{"compound": "SnPdCa", "space_group": "P-62m, No. 189", "method": "r²SCAN", "Ca 3d contribution to N(EF) in states per eV per Ca atom": 0.35, "Pd 4d contribution to N(EF) in states per eV per Pd atom": 0.17, "Sn 5s contribution to N(EF) in states per eV per Sn atom": 0.028, "Sn 5p contribution to N(EF) in states per eV per Sn atom": 0.55}
{"compound": "Rh3Co2Ca2B4", "space_group": "Fmmm, No. 69", "method": "r²SCAN", "Ca 3d contribution to N(EF) in states per eV per Ca atom": 0.16, "Co 3d contribution to N(EF) in states per eV per Co atom": 0.57, "Rh 4d contribution to N(EF) in states per eV per Rh atom": 0.38, "B 2p contribution to N(EF) in states per eV per B atom": 0.30}
{"compound": "TlPd5Te", "space_group": "P4/mmm, No. 123", "method": "r²SCAN", "Pd 4d contribution to N(EF) in states per eV per Pd atom": 0.29, "Tl 6s contribution to N(EF) in states per eV per Tl atom": 0.035, "Tl 6p contribution to N(EF) in states per eV per Tl atom": 0.31, "Te 5s contribution to N(EF) in states per eV per Te atom": 0.086, "Te 5p contribution to N(EF) in states per eV per Te atom": 0.47}
{"compound": "Fe4Hf2ScSi4", "space_group": "C2/m, No. 12", "method": "r²SCAN", "Sc 3d contribution to N(EF) in states per eV per Sc atom": 0.32, "Hf 5d contribution to N(EF) in states per eV per Hf atom": 0.21, "Fe 3d contribution to N(EF) in states per eV per Fe atom": 0.29, "Si 3p contribution to N(EF) in states per eV per Si atom": 0.072}
{"compound": "Chevrel-phase Mo6AgSe8", "method": "r²SCAN", "Ag 4d contribution to N(EF) in states per eV per Ag atom": 0.078, "Mo 4d contribution to N(EF) in states per eV per Mo atom": 1.04, "Se 4p contribution to N(EF) in states per eV per Se atom": 0.42}
{"compound": "Ti2Zr3Si3", "space_group": "P6_3/mcm, No. 193", "method": "r²SCAN", "Zr 4d contribution to N(EF) in states per eV per Zr atom": 0.43, "Ti 3d contribution to N(EF) in states per eV per Ti atom": 0.78, "Si 3p contribution to N(EF) in states per eV per Si atom": 0.055}
{"compound": "CuGa", "space_group": "P6/mmm", "method": "r²SCAN", "Cu 3d contribution to N(EF) in states per eV per Cu atom": 0.12, "Ga 4s contribution to N(EF) in states per eV per Ga atom": 0.079, "Ga 4p contribution to N(EF) in states per eV per Ga atom": 0.36}
{"compound": "SrIr3P2", "space_group": "C2/m", "method": "r²SCAN", "Sr 4d contribution to N(EF) in states per eV per Sr atom": 0.20, "Ir 5d contribution to N(EF) in states per eV per Ir atom": 0.43, "P 3p contribution to N(EF) in states per eV per P atom": 0.19}
{"compound": "LaYCo2", "space_group": "Pmc21", "method": "r²SCAN", "La 5d contribution to N(EF) in states per eV per La atom": 0.46, "La 4f contribution to N(EF) in states per eV per La atom": 0.034, "Y 4d contribution to N(EF) in states per eV per Y atom": 0.39, "Co 3d contribution to N(EF) in states per eV per Co atom": 0.30}
{"compound": "antiperovskite ZnNi3C", "method": "r²SCAN", "Ni 3d contribution to N(EF) in states per eV per Ni atom": 1.09, "Zn 3d contribution to N(EF) in states per eV per Zn atom": 0.004, "C 2p contribution to N(EF) in states per eV per C atom": 0.61}
{"compound": "La2YScO", "space_group": "P4/mmm", "method": "r2SCAN+rVV10", "La 5d contribution to N(EF) in states per eV per La atom": 0.80, "La 4f contribution to N(EF) in states per eV per La atom": 0.11, "Y 4d contribution to N(EF) in states per eV per Y atom": 0.51, "Sc 3d contribution to N(EF) in states per eV per Sc atom": 1.26, "O 2p contribution to N(EF) in states per eV per O atom": 0.028}
{"compound": "Zn2Ni", "space_group": "P4/mmm, No. 123", "method": "r²SCAN", "Ni 3d contribution to N(EF) in states per eV per Ni atom": 0.36, "Zn 3d contribution to N(EF) in states per eV per Zn atom": 0.008}
{"compound": "HfZrBiSb", "space_group": "P-3m1", "method": "r2SCAN+rVV10", "Hf 5d contribution to N(EF) in states per eV per Hf atom": 0.64, "Zr 4d contribution to N(EF) in states per eV per Zr atom": 0.63, "Bi 6s contribution to N(EF) in states per eV per Bi atom": 0.004, "Bi 6p contribution to N(EF) in states per eV per Bi atom": 0.043, "Sb 5s contribution to N(EF) in states per eV per Sb atom": 0.001, "Sb 5p contribution to N(EF) in states per eV per Sb atom": 0.030}
{"compound": "Au2Cu3Pt", "space_group": "Cmmm, No. 65", "method": "r²SCAN", "Pt 5d contribution to N(EF) in states per eV per Pt atom": 0.34, "Cu 3d contribution to N(EF) in states per eV per Cu atom": 0.12, "Au 5d contribution to N(EF) in states per eV per Au atom": 0.072}
{"compound": "BiRu6Y12", "space_group": "Im-3, No. 204", "method": "r²SCAN", "Y 4d contribution to N(EF) in states per eV per Y atom": 0.74, "Ru 4d contribution to N(EF) in states per eV per Ru atom": 0.57, "Bi 6s contribution to N(EF) in states per eV per Bi atom": 0.015, "Bi 6p contribution to N(EF) in states per eV per Bi atom": 0.18}
{"compound": "Zn2Cu6Ca3", "space_group": "Im-3m, No. 229", "method": "r²SCAN", "Ca 3d contribution to N(EF) in states per eV per Ca atom": 0.51, "Cu 3d contribution to N(EF) in states per eV per Cu atom": 0.086, "Zn 3d contribution to N(EF) in states per eV per Zn atom": 0.009}
{"compound": "Zn4Sc3Ge4", "space_group": "C2/m, No. 12", "method": "r²SCAN", "Sc 3d contribution to N(EF) in states per eV per Sc atom": 0.68, "Zn 3d contribution to N(EF) in states per eV per Zn atom": 0.009, "Ge 4s contribution to N(EF) in states per eV per Ge atom": 0.018, "Ge 4p contribution to N(EF) in states per eV per Ge atom": 0.13}
{"compound": "Pt2Mn2O7", "space_group": "Fd-3m, No. 227", "method": "r2SCAN+U", "Mn 3d contribution to N(EF) in states per eV per Mn atom": 0.20, "Pt 5d contribution to N(EF) in states per eV per Pt atom": 0.31, "O 2p contribution to N(EF) in states per eV per O atom": 0.24}
{"compound": "Ir2RhMg6", "space_group": "P-3m1, No. 164", "method": "r²SCAN", "Rh 4d contribution to N(EF) in states per eV per Rh atom": 0.29, "Ir 5d contribution to N(EF) in states per eV per Ir atom": 0.37}
{"compound": "Cu2SrBa2", "space_group": "P4/mbm, No. 127", "method": "r²SCAN", "Ba 5d contribution to N(EF) in states per eV per Ba atom": 0.58, "Sr 4d contribution to N(EF) in states per eV per Sr atom": 0.57, "Cu 3d contribution to N(EF) in states per eV per Cu atom": 0.035}
{"compound": "GaFe2Y6", "space_group": "Immm, No. 71", "method": "r²SCAN", "Y 4d contribution to N(EF) in states per eV per Y atom": 0.66, "Fe 3d contribution to N(EF) in states per eV per Fe atom": 0.54, "Ga 4s contribution to N(EF) in states per eV per Ga atom": 0.025, "Ga 4p contribution to N(EF) in states per eV per Ga atom": 0.29}
{"compound": "Co4Ba3Si16", "space_group": "I4/mmm, No. 139", "method": "r²SCAN", "Ba 5d contribution to N(EF) in states per eV per Ba atom": 0.33, "Co 3d contribution to N(EF) in states per eV per Co atom": 0.73, "Si 3p contribution to N(EF) in states per eV per Si atom": 0.43}
{"compound": "Ga3Pt2Ca2Ge", "space_group": "Cm, No. 8", "method": "r²SCAN", "Ca 3d contribution to N(EF) in states per eV per Ca atom": 0.30, "Pt 5d contribution to N(EF) in states per eV per Pt atom": 0.21, "Ga 4s contribution to N(EF) in states per eV per Ga atom": 0.048, "Ga 4p contribution to N(EF) in states per eV per Ga atom": 0.34, "Ge 4s contribution to N(EF) in states per eV per Ge atom": 0.040, "Ge 4p contribution to N(EF) in states per eV per Ge atom": 0.32}
{"compound": "V2NiS4", "space_group": "Fd-3m, No. 227", "method": "r²SCAN", "Ni 3d contribution to N(EF) in states per eV per Ni atom": 0.83, "V 3d contribution to N(EF) in states per eV per V atom": 1.94, "S 3p contribution to N(EF) in states per eV per S atom": 0.17}
{"compound": "Al2Cu2RhNiHf2", "space_group": "P-4m2, No. 115", "method": "r²SCAN", "Hf 5d contribution to N(EF) in states per eV per Hf atom": 0.90, "Ni 3d contribution to N(EF) in states per eV per Ni atom": 0.50, "Rh 4d contribution to N(EF) in states per eV per Rh atom": 0.50, "Cu 3d contribution to N(EF) in states per eV per Cu atom": 0.22, "Al 3p contribution to N(EF) in states per eV per Al atom": 0.36}
{"compound": "Fe2LuSi2", "space_group": "I4/mmm, No. 139", "method": "r²SCAN", "Lu 5d contribution to N(EF) in states per eV per Lu atom": 0.34, "Lu 4f contribution to N(EF) in states per eV per Lu atom": 0.002, "Fe 3d contribution to N(EF) in states per eV per Fe atom": 0.37, "Si 3p contribution to N(EF) in states per eV per Si atom": 0.13}
{"compound": "CH5S", "space_group": "Cc", "method": "r2SCAN+rVV10", "C 2p contribution to N(EF) in states per eV per C atom": 0.001, "H 1s contribution to N(EF) in states per eV per H atom": 0.00, "S 3p contribution to N(EF) in states per eV per S atom": 0.19}
{"compound": "Eu3Ge2As4", "space_group": "P2_1/c, No. 14", "method": "r2SCAN+rVV10", "Eu 5d contribution to N(EF) in states per eV per Eu atom": 0.12, "Eu 4f contribution to N(EF) in states per eV per Eu atom": 0.91, "Ge 4s contribution to N(EF) in states per eV per Ge atom": 0.031, "Ge 4p contribution to N(EF) in states per eV per Ge atom": 0.034, "As 4s contribution to N(EF) in states per eV per As atom": 0.005, "As 4p contribution to N(EF) in states per eV per As atom": 0.078}
{"compound": "RhTi2Hf", "space_group": "Immm, No. 71", "method": "r²SCAN", "Hf 5d contribution to N(EF) in states per eV per Hf atom": 0.50, "Ti 3d contribution to N(EF) in states per eV per Ti atom": 0.86, "Rh 4d contribution to N(EF) in states per eV per Rh atom": 0.35}
{"compound": "Zr2PdIn", "space_group": "P4/mmm", "method": "r²SCAN", "Zr 4d contribution to N(EF) in states per eV per Zr atom": 1.05, "Pd 4d contribution to N(EF) in states per eV per Pd atom": 0.29, "In 5s contribution to N(EF) in states per eV per In atom": 0.015, "In 5p contribution to N(EF) in states per eV per In atom": 0.14}
{"compound": "WTa14Ti", "space_group": "Cmmm, No. 65", "method": "r²SCAN", "Ti 3d contribution to N(EF) in states per eV per Ti atom": 1.80, "Ta 5d contribution to N(EF) in states per eV per Ta atom": 1.00, "W 5d contribution to N(EF) in states per eV per W atom": 0.50}
{"compound": "Cu2Tl2GeTe4", "space_group": "Fmm2, No. 42", "method": "r2SCAN+rVV10", "Tl 6s contribution to N(EF) in states per eV per Tl atom": 0.001, "Tl 6p contribution to N(EF) in states per eV per Tl atom": 0.005, "Cu 3d contribution to N(EF) in states per eV per Cu atom": 0.022, "Ge 4s contribution to N(EF) in states per eV per Ge atom": 0.008, "Ge 4p contribution to N(EF) in states per eV per Ge atom": 0.002, "Te 5s contribution to N(EF) in states per eV per Te atom": 0.001}